In2PbO5 (Pnma); r2SCAN meta-GGA (remark: no self-trapped carrier was found); self-trapping energy of the electron polaron 0.00 eV
Ta3LiO8 (C2/c); r2SCAN meta-GGA; self-trapping energy of the electron polaron 0.16 eV; self-trapped electron level depth 0.79 eV
Li2Se2 (P-1); r2SCAN meta-GGA (remark: no self-trapped carrier was found); self-trapping energy of the electron polaron 0.00 eV; energy gain from electron self-localization on a metal or metalloid atom 0.00 eV
W2Ba3O9 (R-3c); r2SCAN meta-GGA; self-trapping energy of the electron polaron 0.74 eV; self-trapped electron level depth 1.97 eV
Bi2BaO6 (P-31m); r2SCAN meta-GGA (remark: no self-trapped carrier was found); self-trapping energy of the electron polaron 0.00 eV
Sr3Ge2O7 (P21/c); r²SCAN+rVV10; self-trapping energy of the electron polaron 0.21 eV; self-trapped electron level depth 2.40 eV
Al2MgO4 spinel; r2SCAN meta-GGA (remark: no self-trapped carrier was found); self-trapping energy of the electron polaron 0.00 eV
HfOS (P2_13); r2SCAN meta-GGA (remark: no self-trapped carrier was found); self-trapping energy of the electron polaron 0.00 eV; energy gain from electron self-localization on a metal or metalloid atom 0.00 eV